Calculated properties

HSE06-D3(BJ) on r²SCAN+rVV10 geometries predicts that a bilayer of H-WSTe (S-W-Te from the bottom) on WSe2 midway between AbA BaB and AbA CbC stacking (sites lettered from the bottom, anions in capitals, strained to a common lattice) (remark: not checked against measurements; sensitive to the layer spacing, which this method didn't relax) has a ΔE_tot w.r.t. AbA BaB stacking of 31.08 meV per unit cell.